Relaxed structures from a DFT study of the gas-phase abstraction Nb(N(CH3)2)5 + OH → Nb(CH3NCH2)(N(CH3)2)4 + H2O

They can include metastable forms and fragments. Learned potentials proposed many of the starting structures.

The reactants' complex (10 C, 31 H, 5 N, 1 Nb and 1 O atoms, doublet), relaxed in ωB97X-D3(BJ):
48
pbc="F F F"
Nb 0.28 -0.277 0.247
C 0.829 -2.05 -2.139
H 1.637 -1.308 -2.164
H 0.355 -2.061 -3.141
H 1.292 -3.045 -1.984
N -0.129 -1.749 -1.09
C -1.245 -2.664 -1.138
H -1.848 -2.6 -0.222
H -1.912 -2.477 -2.006
H -0.893 -3.711 -1.227
C 3.05 -0.885 1.448
H 3.751 -1.668 1.097
H 3.659 -0.097 1.933
H 2.387 -1.326 2.202
N 2.281 -0.342 0.34
C 3.188 0.202 -0.657
H 3.786 1.038 -0.245
H 3.903 -0.571 -1.001
H 2.64 0.572 -1.531
C -2.721 -0.692 1.66
H -1.98 -1.132 2.338
H -3.544 -1.406 1.467
H -3.176 0.201 2.129
N -2.082 -0.32 0.425
C -2.999 0.195 -0.556
H -3.604 1.018 -0.133
H -2.458 0.552 -1.439
H -3.704 -0.602 -0.859
C -0.224 0.94 -2.631
H -0.939 1.742 -2.909
H -0.721 -0.029 -2.768
H 0.615 1.002 -3.354
N 0.234 1.094 -1.265
C 0.79 2.429 -1.09
H 1.181 2.555 -0.072
H 1.617 2.611 -1.803
H 0.03 3.214 -1.274
C 0.341 1.146 2.931
H -0.456 0.908 3.666
H 0.787 2.117 3.227
H 1.111 0.371 3.025
N -0.176 1.212 1.578
C -1.15 2.266 1.443
H -2.035 2.116 2.097
H -0.716 3.246 1.725
H -1.501 2.342 0.405
O 0.141 -1.576 1.764
H 0.323 -2.496 1.553
